DFT results

| compound | symmetry | system | method | result |
|---|---|---|---|---|
| aluminium nitride | - | Ge at the Al position complexed with an Al monovacancy (Ge_{Al}–V_{Al}), net charge 0, spin quantum number 1, approx. C1 local symmetry | DD-PBE0 on HSE06 geometries | net spin magnetization summed over all Al sites 0.01 electrons; net spin magnetization summed over all Ge sites 0.00 electrons; net spin magnetization summed over all N sites 1.99 electrons |
| α-Al2O3 | R-3c | Cl on O's site next to Zr on Al's site, charge +1, spin 1/2, about C1 symmetry | DD-PBE0 on HSE06 geometries | net spin magnetization summed over all Al sites 0.04 electrons; net spin magnetization summed over all Cl sites 0.04 electrons; net spin magnetization summed over all O sites 0.23 electrons; net spin magnetization summed over all Zr sites 0.69 electrons |